{"compound": "Ag3Al5S9", "space_group": "P21", "method": "r2SCAN+rVV10", "compression modulus [GPa]": 53}
{"compound": "Rh2O3", "space_group": "Pbcn", "method": "DFT (r2SCAN)", "compression modulus [GPa]": 263}
{"compound": "Sc2(NH2)F5", "space_group": "C2", "method": "DFT (r2SCAN)", "atomic volume [Å³ per atom]": 12}
{"compound": "CaMgGe3", "space_group": "Pm-3n", "method": "DFT (r2SCAN)", "net magnetization [μB per atom]": 0.0}
{"compound": "AuScO2", "space_group": "P63/mmc", "method": "an optimally tuned hybrid (PBE-based, with a spin-orbit correction)", "computed E_g^dir − E_g (optimally tuned hybrid) [eV]": 0.00}
{"compound": "Cu23O12", "space_group": "P222", "method": "r2SCAN+U+rVV10", "ΔH_f [eV/atom]": -0.5}
{"compound": "Li2CdSiSe4", "space_group": "Pmn21", "method": "DFT (r2SCAN)", "atomic volume [Å³ per atom]": 24}
{"compound": "CaAl4SiN6", "space_group": "P21", "method": "DFT (r2SCAN)", "compression modulus [GPa]": 190}
{"compound": "CaIrGe", "space_group": "P4/nmm", "method": "DFT (r2SCAN)", "atomic volume [Å³ per atom]": 20}
{"compound": "KH2S3", "space_group": "P-1", "method": "r2SCAN+rVV10", "atomic volume [Å³ per atom]": 21}
{"compound": "La2Sc5Zr3C2N8", "space_group": "Cm", "method": "DFT (r2SCAN)", "rigidity modulus [GPa]": 93, "modulus of elasticity [GPa]": 233}
{"compound": "LiAlTe2 (010)", "space_group": "Pna21", "system": "against: water", "method": "r2SCAN+rVV10", "semi-local DFT ionization potential (IP) [eV]": 5.91, "electron affinity (semilocal DFT) [eV]": 3.18}